First-principles data

The reaction O-Si(SiCl3)Cl2* + H2 → O-SiH(SiCl3)Cl* + HCl (co-reactant's ligand exchange; following O-H* + Si2Cl6 → O-Si(SiCl3)Cl2* + HCl; the grafted Si is bonded to one O of the surface; SiCl3 = trichlorosilyl) on α-cristobalite SiO2(101) with 4.9 single silanols per nm² (1.63 nm² cell) was studied in HSE06-D3(BJ)//r2SCAN+rVV10 (remark: not checked against measurements), where its adsorption energy prior to reaction (negative values indicate binding) equals -0.09 eV, its reaction energy from separated reactants to separated products equals 0.92 eV, its ΔE_rxn from separated reactants to products still adsorbed on the surface equals 0.67 eV and its energy cost of releasing the product molecule from the surface into the gas phase equals 0.25 eV.